First-principles data

Nd2ZrC2Se (P63/mmc) by r2SCAN (remark: 4f moments left out) => magnetic moment per atom 0.00 μB/atom
NbVC2 (R-3m) by r2SCAN (remark: the magnetic order is undecided) => magnetic moment per atom 0.00 μB/atom